Calculated properties

* bare Rh(111), reaction MoOCl4 → MoCl4* + O*, 0.99 nm² cell: r²SCAN+rVV10 (remark: r2SCAN+rVV10's magnetism here may be an artefact) atoms-in-molecules (AIM) charge of the reacting Rh atom at the transition state 0.04 e, atoms-in-molecules (AIM) charge of the reacting Mo atom at the transition state 1.64 e, atoms-in-molecules (AIM) charge of the reacting O atom at the transition state -0.83 e